Calculated properties

| crystal | symmetry | theory | result |
|---|---|---|---|
| Sc6SiBi2 | P-62m | r²SCAN | Curie transition temperature 185 K; magnetic transition temperature from mean-field theory (MFT) 376 K; magnon bandwidth W 517 meV |
| Ba2NiRuO6 | R-3m, no. 166 | r²SCAN | Curie transition temperature 129 K; magnetic transition temperature from mean-field theory (MFT) 209 K; Curie-Weiss temperature θCW 200 K; magnon bandwidth W 98 meV; magnon stiffness constant D 54 meV Å²; exchange stiffness constant 0.64 pJ/m |
| Cs3Eu4Cl12 | Im-3, no. 204 | r²SCAN+U | Curie transition temperature 3.1 K; magnetic transition temperature from mean-field theory (MFT) 4.0 K; Curie-Weiss temperature θCW 4.0 K; magnon stiffness constant D 2.1 meV Å²; exchange stiffness constant 0.03 pJ/m |
| La3Sn | Pm-3m, no. 221 | r²SCAN | Curie transition temperature 22 K; magnetic transition temperature from mean-field theory (MFT) 36 K; Curie-Weiss temperature θCW 36 K; magnon bandwidth W 199 meV |
| Sr2CuMnO3S | P4/nmm | r²SCAN | Curie transition temperature 69 K; magnetic transition temperature from mean-field theory (MFT) 120 K; Curie-Weiss temperature θCW 120 K; magnon bandwidth W 34 meV; magnon stiffness constant D 28 meV Å²; exchange stiffness constant 0.39 pJ/m |
| Zr6MnCu | I4/mmm, no. 139 | r²SCAN | Curie transition temperature 284 K; magnetic transition temperature from mean-field theory (MFT) 364 K; Curie-Weiss temperature θCW 364 K; magnon bandwidth W 126 meV; magnon stiffness constant D 504 meV Å²; exchange stiffness constant 2.8 pJ/m |
| Sr2CoFeO6 | I4/mmm, no. 139 | r²SCAN | Curie transition temperature 436 K |
| CrB-type ScGa | - | r²SCAN | Curie transition temperature 34 K |
| EuIr2B2 | Fddd | r²SCAN+U | Curie transition temperature 22 K; magnetic transition temperature from mean-field theory (MFT) 31 K; Curie-Weiss temperature θCW 31 K; magnon bandwidth W 3.6 meV |
| Ca5Cu2Ir2O12 | P1, no. 1 | r²SCAN | Curie transition temperature 58 K; magnetic transition temperature from mean-field theory (MFT) 115 K; Curie-Weiss temperature θCW -119 K; magnon bandwidth W 42 meV |
| Ba2YMnO6 | Fm-3m, no. 225 | r²SCAN | Curie transition temperature 56 K; magnetic transition temperature from mean-field theory (MFT) 61 K; Curie-Weiss temperature θCW 61 K; magnon bandwidth W 9.6 meV |
| V6FeGa | Pm-3, no. 200 | r²SCAN | Curie transition temperature 95 K; magnon stiffness constant D 1050 meV Å²; exchange stiffness constant 2.8 pJ/m |